Simulation summary

formula, space group, functional, remark, mixing energy relative to V2WSi6 and V2WGe6 in the C222 structure [meV atom⁻¹]
V2WSi3Ge3, C2, DFT (LDA), doubtful: it includes the strain energy of another functional's geometry, 29.22